1. Al1 As2 In7 P6 (R3m), neutral missing P atom (site 6 of 6), 48-atom cell: r2SCAN+rVV10 (remark: doubtful) M$_{tot}$ per cell 0.333 μ_B, largest local spin magnetic moment μ$_{spin}$ 0.039 μ_B
2. InGaS3 (P61), Cl substituting for S (site 2 of 3), 1 in 18: PBEsol (remark: doubtful: the moment doesn't fit the electron count, so bands are partly filled on this k-mesh) M$_{tot}$ per cell 0.875 μ_B, largest local spin magnetic moment μ$_{spin}$ 0.230 μ_B
3. alpha-P3N5 (C2/c), Se substituting for N (site 3 of 3), 1 in 30: LDA M$_{tot}$ per cell 1 μ_B, largest local spin magnetic moment μ$_{spin}$ 0.143 μ_B
4. r-boron nitride (R3m), neutral H interstitial defect, 50-atom cell: r2SCAN M$_{tot}$ per cell 1 μ_B, largest local spin magnetic moment μ$_{spin}$ 0.050 μ_B
5. pseudobrookite-type aluminum titanate, Zn incorporated on the Ti sublattice, 1 in 6: r2SCAN (remark: doubtful: the moment doesn't fit the electron count, so bands are partly filled on this k-mesh) M$_{tot}$ per cell 0.895 μ_B, largest local spin magnetic moment μ$_{spin}$ 0.151 μ_B
6. B2 Ba1 O6 V1 (R-3), Ge incorporated on the B sublattice, 1 in 8: r2SCAN M$_{tot}$ per cell 5 μ_B
7. Al2 In1 P3 (R3), neutral missing P atom (site 4 of 4), 48-atom cell: optB86b-vdW M$_{tot}$ per cell 0.997 μ_B, largest local spin magnetic moment μ$_{spin}$ 0.047 μ_B
8. indium niobate (InNbO$_{4}$) (C2/m), Pb incorporated on the In sublattice, 1 in 6: PBEsol M$_{tot}$ per cell 1 μ_B, largest local spin magnetic moment μ$_{spin}$ 0.170 μ_B